Computed values

With HSE06 hybrid DFT, we obtain for the (110) face of Sr₃Zn₂Sn₄ (space group C2/m) (thickness t = 8.7 Å) a vacuum work function of 3.2 eV.
Calculations on a two-dimensional (2D) nanosheet of sodium hexachlorozirconate (Na₂ZrCl₆) (space group R-3) (1 monolayer) with MS-PBEl (remark: doubtful) yield a hole eff. mass (directional harmonic avg.) of 6.738 mₑ.
With HISS, we obtain for the (100) face of Zn₇Al (space group I4/mmm) (thickness t = 7.7 Å) a vacuum work function of 4.4 eV.
With HSE06 hybrid DFT, we obtain for a neutral Se interstitial in Zn6S5Se (space group C2) (36-atom cell) a calculated largest energy gap near the Fermi level of 2.571 eV and a calculated gap between the highest occupied and lowest unoccupied levels of 2.571 eV.
Calculations on Hf₃Rh₄In (space group C2/m) with HISS yield a D(E) averaged from about 0.4 eV below to about 0.4 eV above E_F of 0.454 states/eV per atom.
Calculations on P substituting for Te (site 2 of 4) in WMoS2Te2 (space group Pm) (1 in 8) with rVV10 yield a substitution energy E_sub of 0.3 eV.
With DFT (PBEsol), we obtain for the point defect Sb_Bi in a sheet of Pd₅BiSe₂ (1 of 4 replaced) a vacuum work function of 4.7 eV.
Calculations on Sc₂BiSbTe₆ (space group Pm) with rVV10 (remark: without LO-TO splitting) yield a maximum zone-center phonon frequency (no LO-TO splitting) of 218 cm⁻¹.
With r2SCAN+D3(BJ), we obtain for a two-dimensional (2D) nanosheet of RhTeBr (space group C2/m) (2L) a hole eff. mass (directional harmonic avg.) of 1.533 mₑ.
With r2SCAN meta-GGA, we obtain for the point defect Sb_Zn in BeZn₃Se₄ (space group P-43m) (1 of 12 replaced) a total magnetic moment per cell of 1 μ_B and a maximum local spin moment of 0.335 μ_B.
With rSCAN, we obtain for SrH₄N₂ (space group I4₁/amd) (remark: doubtful: it includes the strain energy of another functional's geometry) an E_f of -0.7 eV/atom. Experiment gives it a formation enthalpy of -83.2 kcal/mol (298 K).
With HSE06 hybrid DFT, we obtain for the (0001) surface of CoPd (space group R-3m) (8.4 Å film) (remark: doubtful: the cells may be in different spin or electronic states, so their differences needn't come from the stated change) a D(E) averaged from about 0.2 eV below to about 0.2 eV above E_F of 0.240 states/eV per atom, a degree of spin polarisation around E_F of -10.90 % and a maximum local spin moment of 2.276 μ_B.
With r2SCAN meta-GGA, we obtain for the point defect Br_F (6-fold site) in CsNa₂F₃ (space group Immm) (1 of 15 replaced) (remark: doubtful) a substitution energy E_sub of 2.5 eV.
Calculations on As substituting for Se (site 1 of 3) in Cd4Hg2S3Se3 (space group Pmm2) (1 in 6) with PET-MAD-S 1.6 (machine-learned potential) yield a substitution energy E_sub of 2.0 eV.
With vdW-DF-cx, we obtain for CaScPt₂Al (space group I-4m2) (remark: doubtful: it includes the strain energy of another functional's geometry) an E_f of -1.0 eV/atom.
With PET-OMat-S (machine-learned potential), we obtain for Zr2NiAsP (space group P63/mmc) an E_f of -1.2 eV/atom.